DFT results

Within GGA-PBEsol, the (010) facet of monoclinic La8AgCu2 (C2/m, no. 12) (7.7 Å film) is found to have a γ_surf of 0.90 J/m^2. VGaO3 (Cmcm) was studied in GGA-PBEsol (remark: not the ground state), where its mean atomic volume equals 10.0 Å3/atom. Ti at the vanadium position in rhombohedral Mg2InVO6 (R3, no. 146) (1 in 4) was studied in GGA-PBEsol, where its computed largest gap near EF equals 1.971 eV and its computed HOMO-LUMO gap equals 0.000 eV. monoclinic Pd5PtB4 (C2, no. 5) was studied in r²SCAN+rVV10 (remark: doubtful: it includes the strain energy of another functional's geometry), where its heat of formation equals -0.18 eV per atom. The (100) facet of tetragonal Mg2Rh2Al (P4/mbm, no. 127) (9.4 Å film) was studied in rMS-RPBEl (remark: doubtful: it includes the strain energy of another functional's geometry), where its γ_surf equals 1.87 J/m^2. Within TM, the (0001) facet of hexagonal VPt3 (P6_3/mmc, no. 194) (8.9 Å film) is found to have an electronic density of states near the Fermi level (within about 0.2 eV) of 0.771 states/eV per atom, a spin polarisation in the vicinity of the Fermi level of 48.62 % and a highest spin moment of any atom of 1.325 μ_B. Within r²SCAN+D3(BJ)-ATM, the (10-10) facet of trigonal Ru3CuAl2 (P-3m1, no. 164) (7.3 Å film) is found to have a computed electronic band gap of 0.00 eV. Within GGA-PBEsol, cubic LiCu3MnSe4 (P-43m, no. 215) is found to have an electronic density of states near the Fermi level (within about 0.4 eV) of 0.431 states/eV per atom, a spin polarisation in the vicinity of the Fermi level of 84.32 % and a highest spin moment of any atom of 3.067 μ_B. The (11-20) facet of trigonal CsMgTlCl6 (P312, no. 149) (9.9 Å film) was studied in GGA-PBEsol, where its CBM depth below vacuum equals 5.16 eV. Within r²SCAN, monoclinic ordered Cd0.4Hg0.6S0.2Te0.8 (Cm, no. 8) is found to have an a of 23.68 angstrom, a lattice constant b of 4.560 angstrom, a length of lattice vector c of 6.402 angstrom, a ρ of 6.830 g/cm³, a mean distance to the closest neighbouring atom of 2.723 angstrom and a conventional unit cell angle β of 105.6 °. Within r²SCAN+SOC, a neutral Hf vacancy in trigonal ScHfN (P3m1, no. 156) (27-atom cell, from the pure elements) is found to have an E_form of 3.25 eV. Within r²SCAN+D3(BJ), monoclinic MgB2F8 (C2/m, no. 12) is found to have an a of 8.809 angstrom, a lattice constant b of 5.089 angstrom and a length of lattice vector c of 5.566 angstrom. Mg2Zn4Se5Te (Cm) was studied in DFT-LDA (remark: doubtful: it includes the strain energy of another functional's geometry), where its heat of formation equals -0.72 eV per atom. Within vdW-DF-C09, a neutral La-on-Ba antisite defect in trigonal Ba2LaFe3O9 (P-3m1, no. 164) (45-atom cell) is found to have an electronic density of states near the Fermi level (within about 0.4 eV) of 0.366 states/eV per atom, a spin polarisation in the vicinity of the Fermi level of -45.34 %, a total magnetic moment per cell of 31.07 μ_B and a highest spin moment of any atom of 2.980 μ_B. Within r²SCAN, a neutral O vacancy (site 1 of 3) in monoclinic SrMoGeO5 (C2/c, no. 15) (32-atom cell) is found to have a highest spin moment of any atom of 1.701 μ_B. monoclinic Rh6CrReAs8 (Cm, no. 8) was studied in HSE (remark: doubtful: it includes the strain energy of another functional's geometry), where its energy relative to the composition-weighted average of Rh3ReAs4 and Rh3CrAs4 in their Pm forms equals -12.79 meV/atom.